First-principles data

alpha-cristobalite silicon(IV) oxide(100), film thickness 7.6 Å / PW91 (remark: doubtful: it includes the strain energy of another functional's geometry) / specific surface energy 0.64 J/m²; vs observed: SiO2 (amorphous, fused silica): mean surface energy = 0.3 J/m² (approximate, solid-vapour)
PtSeTe [P3m1], (11-20) surface, 3.9 Å film / PET-MAD-S 1.6 (machine-learned potential) / specific surface energy 0.57 J/m²
rh-diindium trioxide(0001), film thickness 19.3 Å / SevenNet-0+D3(BJ) (machine-learned potential) / specific surface energy 1.28 J/m²
HfWN2 [P-6m2], (11-20) surface, 7.3 Å film / LDA (remark: doubtful: it includes the strain energy of another functional's geometry) / specific surface energy 1.40 J/m²
monoclinic Nb6C5 [C2/m], (110) surface, 4.5 Å film / MACE-MPA-0 (machine-learned potential) / specific surface energy 2.39 J/m²
AsBiNi2(11-20) [P-6m2], film thickness 3.8 Å / PBE+rVV10L (remark: doubtful: it includes the strain energy of another functional's geometry) / specific surface energy 0.65 J/m²
ZrTa2C3 [Immm], (001) surface, 4.8 Å film / r2SCAN (remark: doubtful: it includes the strain energy of another functional's geometry) / specific surface energy 4.08 J/m²
CsCl-type MnV(110), film thickness 8.1 Å / WC (remark: doubtful: it includes the strain energy of another functional's geometry) / specific surface energy 3.43 J/m²
wurtzite cadmium(II) telluride(10-10) [P63mc], film thickness 11.8 Å / PBE (remark: doubtful: it includes the strain energy of another functional's geometry) / specific surface energy 0.17 J/m²
RhRu2(0001) [P-3m1], film thickness 13.2 Å / LDA / specific surface energy 3.55 J/m²
AgAl6(11-20) [R-3], film thickness 3.8 Å / LDA (remark: doubtful: it includes the strain energy of another functional's geometry) / specific surface energy 1.05 J/m²
FeRu(110) [P4/mmm], film thickness 3.6 Å / PBE (remark: doubtful: it includes the strain energy of another functional's geometry) / specific surface energy 3.13 J/m²
B20 GaPt(001), film thickness 9.9 Å / PBE / specific surface energy 0.99 J/m²
C49-titanium disilicide(100), film thickness 5.3 Å / PBEsol / specific surface energy 2.32 J/m²
hafnium zirconate (HfZrO4) [Pmmn], (100)-oriented surface, film thickness 3.6 Å / PBE / specific surface energy 0.81 J/m²
B1 cadmium monoxide(110), film thickness 20.3 Å / PBE / specific surface energy 1.15 J/m²; vs observed: CdO (Fm-3m): mean surface energy = 0.5 J/m² (rough surface enthalpy from heat of dissolution of powder, heat of solution calorimetry)